Computed values

DFT (r2SCAN) run on Na4Ga3Ge3O12Br [P-43n] finished: Bader partial charge averaged over Na sites = 0.89 e, Bader partial charge averaged over Ga sites = 1.98 e, Bader partial charge averaged over Ge sites = 2.49 e, Bader partial charge averaged over O sites = -1.34 e, Bader partial charge averaged over Br sites = -0.86 e
DFT (r2SCAN) run on SrPd3B [No. 107] finished: formation energy from the elements = -0.48 eV/atom